DFT results

Compound & Space group & Theory & Remark & Formation energy referenced to the C2/m phases of La$_{3}$Tl$_{4}$Sn$_{2}$ and La$_{3}$Al$_{4}$Sn$_{2}$ [meV/atom] \\
\hline
La$_{3}$Al$_{3}$TlSn$_{2}$ & Cm, monoclinic & optB88-vdW & doubtful: it includes the strain energy of another functional's geometry & 33.63 \\